compound, case, method, distance between the C-W neighbours that the load stretches most (at 0% strain) [Å], "radius of the largest void, to the nearest nucleus (at 0% strain) [Å]"
interstitial C at the Σ7 (321)[-111] symmetric tilt grain boundary in bcc W, "coverage of 1 C per 0.38 nm² of grain boundary, loaded in tension perpendicular to the boundary at 0 K without Poisson contraction, 60-site bicrystal supercell with a smallest lateral dimension of 5.5 Å and boundaries separated by 13 Å, strain referenced to the pristine bicrystal's length", DFT-r2SCAN, 2.51, 2.1